Simulation summary

adsorbate-free W (110) facet, surface W atom (bonded to H and 10 W, and to Si of the adsorbate; level with the adsorbate-free surface's top heavy atom; one of 2 alike) beside reacted SiH2(NEt2)2 (split into C8H21N2Si (on W) and H (on W)), coverage = 0.67/nm2 | PBEsol ΔSCF on r²SCAN+rVV10 geometries (remark: its lab check passed, but had no case like this; other products may be lower) | W 4f7/2 binding energy (referenced to the Fermi level, calibrated to one measured line) 31.10 eV | W 4f7/2 CLS relative to the substrate component -0.29 eV